Crystal	Method	log10 of the apparent diffusion coefficient in m²/s	log₁₀ of the gas permeability in mol/(m·s·Pa^(1/2))
deuterium in copper containing 220 ppm rhodium at 160 °C	PBE with harmonic transition-state theory and trapping	-10.53	-16.36